Calculated properties

| compound | space group | case | method | linear thermal expansion at 300 K in dynamics under a universal potential [10⁻⁶/K] |
|---|---|---|---|---|
| InSc | #123 | temperature: 1600 | PET-OMat, by classical dynamics at 300 K | 18.1 |
| Fe7Ir | Im-3m | temperature: 1600 | PET-OMat, by classical dynamics at 300 K | 11.7 |